1. BK3O13V4 (P3, #143): HSEsol enthalpy of formation -2.4 eV per atom
2. Sm2Au9Al3 (C2/c): PBEsol PBEsol bandgap without the f bands for the valence state in the Hubbard-I approximation 0.0 eV
3. Al2CuNaTe4 (C2/m, #12): DD-RSH-CAM with spin-orbit coupling calculated energy gap 2.2 eV
4. HfMgN3Zr (Imm2, #44): r2SCAN absolute reflectance anisotropy between polarizations at 633 nm 81 points, average interband ε_2 from 800 to 2500 nm 0.7, spectrally averaged (700–1350 nm) volume-normalised absorption of a small nanosphere in water 19.4 μm² per μm³, spectrally averaged (400–700 nm) volume-normalised absorption of a small nanosphere in water 18.5 μm² per μm³
5. Ga2Ge6Ru2Te3 (P-6m2, #187): HSE06 calculated energy gap 0.0 eV
6. LLF (LiLuF4) (I41/a, #88): HSE06, on the structure from r²SCAN, of the electrons alone, at long wavelengths n_HSE06 1.484, birefringence at the HSE06 level 0.025 [observed: refractive index 1.49 (single crystal, at 1000 nm, along c)]
7. ordered Mg0.75Hg0.25S (P-4m2, #115), bands: hse06, direction: fastest, kelvin: 300, field: 100, length: 50: ensemble Monte Carlo (on r²SCAN's valleys corrected by HSE06) maximum electron drift velocity 1.58 10⁷ cm/s, field strength at which the electron drift velocity rises to 90% of its maximum 120 kV/cm, field E_peak of maximum electron drift velocity 170 kV/cm, drop in electron drift velocity from its peak to its value at twice the peak field 23 %, drift velocity of electrons in an electric field of 100 kV/cm 1.31 10⁷ cm/s, ensemble-averaged electron energy at a field strength of 100 kV/cm 0.103 eV
8. HfSnO4 (Cmmm), (010) surface: r2SCAN surface energy γ 1.2 J/m^2
9. B4O9Sm2 (P-1, #2): r2SCAN shear modulus of elasticity 89 GPa, E-modulus 224 GPa
10. Zn3SiAs2Se2 (P-4m2): r²SCAN+rVV10 bulk modulus B 73 GPa
11. HfTe (P4/nmm, #129): r²SCAN+D4 enthalpy of formation -0.8 eV per atom
12. Mg12S22Se (P3, #143), temperature: 300, mass of: Se, mass: 32.1: Boltzmann equation in the hybrid HSE06, with Se's mass set to 32.1 proportion of lattice thermal conductivity due to interband phonon tunnelling at 300 K (Boltzmann transport, HSE06, modified mass for one element) 26.39 %, relative contribution of four-phonon processes to the scattering of heat-carrying modes at 300 K, from the HSE06 Boltzmann transport equation with the atomic mass of one element modified 10.9 %, MFP above which phonons carry half of the heat at 300 K (HSE06 Boltzmann transport, mass of one element altered) 9.7 nm, a-axis lattice thermal conductivity at 300 K (BTE, HSE06, atomic mass of one element modified) 2.79 W m-1 K-1, κ_L along b at 300 K (BTE, HSE06, one element's mass modified) 2.79 W m-1 K-1, c-axis κ_L at 300 K (HSE06, phonon BTE, one element's mass modified) 2.26 W m-1 K-1
13. SrC2N4H2 (C2/c, #15): r²SCANh (remark: without LO-TO splitting) top zone-centre optical mode 3469 cm^-1
14. B6LaLuW (Pbam, #55): r2SCAN atomic volume 11 A^3/atom
15. Al2Zr2GeO6(BO3)2 (C2), (100) surface: r2SCAN ionization potential 7.6 eV
16. RuBe3AlB (R3m): HSE06 calculated energy gap 1.1 eV